Calculated properties

1. Ga in place of one Al atom 4.2 Å below the Al/Ru-terminated RuAl(110) surface: r²SCAN+rVV10 on rescaled rev-vdW-DF2 geometries (remark: the same calculation in rev-vdW-DF2 missed its lab check on pure metals; the slab may have a lower magnetic state) E$_{form}$(Ga_Al) with respect to GaH$_3$(g) − 3/2 H$_2$(g) and solid Al -0.86 eV
2. Al/Ir-terminated IrAl(110) with one outermost Al atom replaced by H, H sits at the side of the vacancy, whose formation is included: BEEF-vdW on rescaled rev-vdW-DF2 geometries (remark: the same calculation in rev-vdW-DF2 missed its lab check on pure metals) substitution energy (H taken from gaseous ½ H2, Al returned to solid Al) 2.70 eV, segregation energy E$_{seg}$ with respect to the same type of site at a depth of 4.4 Å (negative if this site is favoured) -0.21 eV
3. substitutional Re on the Ti site in amorphous TiN, arithmetic mean over sites: DFT (r2SCAN) (remark: not checked against measurements; a learned potential made the glass) E$_f$ of the substitutional defect relative to bulk Re and bulk Ti 3.41 eV
4. single S-for-Si substitution 4.9 Å under the mixed Ni–Si termination of NiSi(111), unit cell with b < a < c: rev-vdW-DF2 (remark: this method missed its lab check on pure metals) S-for-Si substitutional energy with μ(S) = E(H$_2$S, gas) − E(H$_2$, gas) and μ(Si) = E(solid Si) per atom 0.82 eV
5. substitutional Cl on one Si site 2.5 Å below the Si-terminated (112) surface of tetragonal MoSi$_2$: BEEF-vdW on rescaled rev-vdW-DF2 geometries (remark: the same calculation in rev-vdW-DF2 missed its lab check on pure metals; metastable, as a structure with a displaced host atom lies lower) E$_{sub}$ (Cl from HCl(g) − ½H$_2$(g), Si to Si(s)) 3.85 eV, segregation energy E$_{seg}$ with respect to the same type of site at a depth of 4.4 Å (negative if this site is favoured) -0.17 eV
6. Sn in place of one Mo atom in the top plane of the Mo(111) surface: rev-vdW-DF2 (remark: this method missed its lab check on pure metals) substitutional energy of Sn at the Mo site (reference states: crystalline α-Sn and Mo) -1.88 eV, segregation energy E$_{seg}$ with respect to the same type of site at a depth of 5.2 Å (negative if this site is favoured) -2.97 eV
7. Sn in place of one Nb atom 4.1 Å below the Si-terminated NbSi2(10-12) surface: BEEF-vdW on rescaled rev-vdW-DF2 geometries (remark: the same calculation in rev-vdW-DF2 missed its lab check on pure metals) substitutional energy of Sn at the Nb site (reference states: crystalline α-Sn and Nb) 4.72 eV
8. Al_Ni antisite 4.3 Å below the Al-terminated NiAl(100) surface: rev-vdW-DF2 (remark: this method missed its lab check on pure metals; the clean slab may be magnetic) substitution energy of Al for Ni relative to solid Al and ferromagnetic bulk Ni 1.76 eV